Simulation summary

compound	symmetry	functional	result
hexagonal close-packed lanthanum metal	-	GGA-PBE	DOS near EF (about ±0.2 eV) 2.038 states/eV per atom; mean Fermi velocity ⟨vF⟩ 3.252 10⁵ m/s
MgZnO2 (magnesium zinc oxide)	R-3m, #166	GGA-PBEsol	minimum optical phonon frequency ω_min at the Γ point (imaginary modes negative) 165.1 1/cm; lattice thermal conductivity perpendicular to the c axis at 300 K 11.42 W/(m K)